When a surface Ge atom (bonded to 2 Ge, and to O of the adsorbate; 0.2 Å above the adsorbate-free surface's top heavy atom) beside adsorbed atomic O on clean Ge(100)-p(2×2) surface with asymmetric dimers (θ = 0.78 nm⁻²) is calculated with r2SCAN ΔSCF on r2SCAN+rVV10 geometries (remark: a 3p hole stands in for the 3d one; a bond of the surface opens), the Ge 3d5/2 binding energy (referenced to the vacuum level of the adsorbate-free surface, calibrated to one measured line) is 33.85 eV, the Ge 3d5/2 relative binding energy (substrate line set to zero) is 0.05 eV, the Ge 3d5/2 initial-state shift vs. the substrate line is -0.26 eV and the final-state contribution to the Ge 3d5/2 core-level shift relative to the substrate peak is 0.31 eV.
When a 6-layer stack of BN in Ab Bc Ab Bc Ca Bc stacking (stacking order: bottom → top, anions: uppercase) is calculated with r2SCAN+rVV10, the lattice constant (fixed at the monolayer value) is 2.498 Å, the potential step ΔV (upper minus lower vacuum) is 125.4 mV and the out-of-plane polarization P_2D (positive upward) is 1.11 pC/m.
We ran LAK ΔSCF on r2SCAN geometries on an In atom (neighbours O at 2.14, 2.23, 2.24, 2.24 and 2.42 Å; H at 1.81 Å; nearest metal Zn at 3.01 Å; 1.8 Å from the defect) at an O vacancy with one H 2.1 Å away (charge -1; as H on metal; the missing O was bonded to 3 In; the metals nearest to the vacant site are In at 1.8 Å, In at 2.1 Å, In at 2.5 Å, In at 3.7 Å and In at 3.7 Å) in non-crystalline In–Ga–Zn oxide with [In]:[Ga]:[Zn] = 3:1:2 (remark: not checked against measurements; a learned potential made the glass; the structure isn't a minimum in HSE06; it may ionize in a larger cell; metals trap two of the electrons, and in HSE06 such forms are almost never as stable as charge +1; without the cell's charged background, about 0.2 eV higher per unit of positive charge) and found that its In 3d BE shift vs. mean In BE of the defect-free film is -0.11 eV.
We ran HSE06 on an O atom (bonded to 2 Si at 1.61 to 1.63 Å with an angle of 142°; 3.0 Å from the defect's centre; 1.3 Å into the amorphous SiO2 from the interface) at a Si dangling bond (backed by three O) (charge 0; spin moment 1 μB; 1.2 Å into the amorphous SiO2 from the interface) in a stack of SiO2 on Si(111) (model 2) (remark: one small model of the interface) and found that its O IAO charge (ground state) is -0.91 e.
We ran B3LYP-D4/C-PCM on In–P bond cleavage in InCl₂(H₂O)-PH₂ (a cluster model of InP) by HF in aqueous solution (microsolvated by 3 extra waters, 1 mol/L etchant, metal binds the entering ligand first) (remark: this method missed its lab check; the metal has fewer neighbors than in many solids, so may react far more easily than its film; the metal may hold too few waters; ωB97M-V's barriers on metals are below measured ones) and found that its Gibbs free energy rise ΔG (25 °C, between the two barrier-defining points of ωB97M-V) is 60.1 kJ mol⁻¹.
When a Mo atom (in Cl2Mo; bonded to 2 Cl, and to 3 O of the surface) of the adsorbed product of the step O-H* + (O)2MoCl3* → (O)3MoCl2* + HCl (earlier: MoCl5 binds at O-H and loses Cl as HCl, then the grafted group loses Cl as HCl to another O-H) on am-SiO₂ with a surface OH concentration of 4.1 per nm² (θ = 0.69 nm⁻²) is calculated with r2SCAN on r2SCAN+rVV10 geometries (remark: one small patch, and a learned potential made the glass; the surface is metastable, as it has a lower form; the product may have lower forms), the Q_Bader of Mo (ground state) is 2.34 e, the QTAIM charge of Mo in the presence of the core hole, including the hole's charge is 2.06 e, the ground-state spin moment localized on Mo is 0.81 Bohr magnetons, the spin moment on the molybdenum atom in the core-hole final state is 0.68 Bohr magnetons and the Bader electron gain ΔN of the adsorbate in response to core ionization (overestimates the transferred charge) is 0.72.
When a substitutional yttrium impurity at the aluminum site neighboring a substitutional beryllium impurity at the aluminum site in aluminium nitride (charge 0, spin 1/2, about C1 symmetry, nucleus: N with 1 Be at 1.83 Å, 2 Al at 1.92 to 1.94 Å and 1 Y at 2.19 Å, with the most spin) is calculated with PBEsol on HSE06 geometries, the isotropic hyperfine parameter A_iso of ¹⁴N is 25.1 MHz, the ¹⁴N anisotropic hyperfine constant b (A∥ = a + 2b) is 24.9 MHz, the quadrupolar coupling constant CQ for nitrogen-14 is 3.38 MHz and the Voronoi atomic spin population ρ is 0.530 electrons.
When Ir₃Li (space group Imm2) ((110)-oriented single crystal, current in the (110) plane at 90° to [001], completely diffuse boundary scattering at the surfaces) is calculated with r2SCAN + a Boltzmann size-effect model (remark: not checked against measurements; its bulk resistivity comes from a calculation that missed its lab check), the 295 K resistivity of a 5 nm-thick film is 33.3 uOhm cm, the 295 K resistivity of a 10 nm-thick film is 27.4 uOhm cm and the 295 K resistivity of a 20 nm-thick film is 24.4 uOhm cm.